DFT (PBEsol) predicts that a 4-atom Mg cluster on Si(100)-(2×1):H with one H on each dimer atom (not reacted with the substrate) (remark: the same calculation in r2SCAN+rVV10 missed its lab check; rests on an intact structure that is metastable against reacting with the surface) has an energy of the heaped or upright form relative to the flat-lying form of 0.41 eV.
harmonic transition-state theory on optB88-vdW//rev-vdW-DF2 predicts that Ir(CH2CHCH2)(CO)3* → Ir(CH2CCH2)(CO)3* + H* on Ir(211) precovered with 7.7 CO/nm² (1.82 nm² surface supercell) (remark: the same calculation in rev-vdW-DF2 missed its lab check on clean surfaces' barriers; may be too fast, as any rise to the separated fragments isn't counted) has a log10 of the reactive sticking probability at 300 °C, assuming no blocking by the layer of 0.0.
r²SCAN+rVV10 gives diamond(111), with one H on each top C atom, after replacing 18.3 H per nm² by F (0.88 nm² cell) a ⟨q_Bader⟩ before modification, surface C sites taking up 1 added F of 0.02 e, a q_C from Bader analysis, averaged over surface C with 1 bonded added F, after modification of 0.64 e, a mean d(C–C) of intact back bonds, pre-modification, surface C receiving 1 added F of 1.532 Å and an avg. C-C back bond length, modified surface, intact bonds, surface C with 1 added F of 1.537 Å.
HSE06 on r²SCAN+rVV10 geometries gives antipolar orthorhombic (Pbca) HfO2 doped with 6.25 cat.% Lu, charge-compensated by oxygen vacancies on 1.56% of the O sites (film constrained in plane to the (001) net of the polar phase, biaxially strained by -2%, own lowest-energy orientation, alloy modeled by one Hf30Lu2O63 SQS) (remark: not checked against measurements) an energy relative to the polar orthorhombic Pca2_1 film of -51.8 meV per formula unit.
optB88-vdW//rev-vdW-DF2 predicts that the reaction Si3H8* → SiH3SiH2* + SiH3* on Si-terminated C54-TiSi2(111) precovered with 5.9 I per nm² (1.36 nm² surface supercell) (remark: the same calculation in rev-vdW-DF2 missed its lab check on clean surfaces' barriers; the layer rearranges into a higher form than its reference, and a lower one may exist; the surface itself rearranges; the layer has a lower arrangement that the search missed) has an E_TS − E(separately adsorbed products) of 1.61 eV.
DFT (r2SCAN) predicts that a pair made of C-site S and a vacant C site in 4H-SiC (4H structure, net charge +2, Cs-symmetric geometry) has a mean separation of the defect's sulfur atom from 3 neighbouring silicon atoms of 2.182 Å and a net spin magnetic moment of 0 μB.
HISS + transition-state theory with r²SCAN prefactors predicts that an O vacancy in amorphous InGaZnO4 (168-atom sample no. 1) (remark: a learned potential made the glass; not checked against measurements) has a log10 of the diffusion prefactor in cm²/s (charge +2, 100 to 400 °C) of -0.9.
r²SCAN+rVV10 on rescaled rev-vdW-DF2 geometries predicts that Ir in place of one Si atom 3.3 Å below the Ni/Si-terminated NiSi(010) surface (axes b < a < c) (remark: the same calculation in rev-vdW-DF2 missed its lab check on pure metals) has a ΔE_sub (Ir from Ir(s), Si to Si(s)) of 1.43 eV and a seg. energy (ref. like site at depth 5.0 Å, negative favors this site) of -1.03 eV.
hybrid DFT (HSE06) gives Si on Al's site near the interface of amorphous Al2O3 on amorphous SiO2 (1.7 Å into the amorphous Al2O3 from interface 2, at a site bonded to 4 O, Fermi level at the VBM of amorphous Al2O3, against Si and fcc Al) (remark: one site in one model; a hybrid's energy for a metal is a doubtful reference; not checked against measurements) a formation energy of the defect with charge q = 0 of 3.07 eV.
r²SCAN+rVV10 predicts that Fe substitutional at the Zr site of freestanding single-layer 1T-ZrS2 has a q at E_F = E_VBM + E_g/2 of -1 e.
rev-vdW-DF2 gives O on N's site beside O on N's site in free-standing monolayer h-BN (remark: depends on the cell's size; a lower bound, as the guest's own compounds aren't counted; not checked against measurements) a neutral defect formation energy (B-rich, O from O2 gas) of -4.45 eV and a neutral defect formation energy (N-rich, O from O2 gas) of 0.65 eV.
DD-r²SCAN predicts that Al-site Si in theta-Al2O3 [C2/m] (Al site type: 4 × O at mean 1.77 Å, spin polarization 1 μB at q = 0 and 0 μB at q = -1) (remark: one charge is never the lowest (negative U); a lower electronic state was found; such values missed their lab check) has a luminescence band width at 0 K for capture of a hole by the defect with charge -1 of 0.93 eV.
rev-vdW-DF2 predicts that NH adsorbed on the Al/Ru-terminated RuAl(110) surface has a Bader charge on the adsorbate (net) of -0.98 e, a ΔΦ upon adsorption (1 adsorbate per 1.01 nm²) of -0.21 eV and a top harmonic vibrational frequency of the adsorbed species of 3368 cm^-1.
DFT (r2SCAN) gives heavily doped AlSb (F-43m) with 1.56% substitution of Al by Cd ([Cd] = 2.7×10²⁰ cm⁻³) (neutral dopants in a periodic supercell, lattice constants fixed at the undoped r2SCAN+rVV10 values, without SOC) (remark: the same calculation in HSE06 missed its lab check) a hole conductivity effective mass of 0.432 m_e and an unscreened plasma energy ħω_p of 0.925 eV.
r²SCAN on r²SCAN+rVV10 geometries gives the reaction Ge-Se + H2 → Ge-H + H-Se of one molecule with one Ge-Se bond in a-GeSe (scission of one 2.4 Å bond chosen for its low-energy product, with 4 Se around the attacked germanium and 2 Ge subtending 94° at the leaving selenium) (remark: barely checked against measurements; a learned potential made the glass; probably about 0.2 eV too low, to judge by coupled cluster on molecules) a transition-state energy relative to the gas-phase molecule and pristine glass of 1.88 eV and an E_a (from the molecule's lowest state next to the bond) of 1.61 eV.
DFT (r2SCAN) gives a pair made of Hf-site W and Hf-site Y in baddeleyite-type HfO2 (charge state +1) (remark: such values missed their lab check) an initial-state chemical shift of the oxygen 1s binding energy for one atom 1.2 Å from the centre of the defect, referenced to the perfect lattice of 0.80 eV, an initial-state chemical shift of the oxygen 1s binding energy for one atom 1.3 Å from the centre of the defect, referenced to the perfect lattice of 1.25 eV, an initial-state chemical shift of the oxygen 1s binding energy for one atom 2.4 Å from the centre of the defect, referenced to the perfect lattice of 1.50 eV, an initial-state O 1s core-level binding-energy shift relative to the perfect crystal (single atom 2.6 Å from the defect center, lower value of the 2 inequivalent sites at that distance) of -0.24 eV, an initial-state O 1s core-level shift (CLS, binding-energy scale) from pristine bulk for one atom in the shell 2.6 Å from the defect center, higher in value of the shell's 2 site classes of 0.36 eV and an initial-state chemical shift of the oxygen 1s binding energy for one atom 2.7 Å from the centre of the defect, referenced to the perfect lattice of 0.07 eV.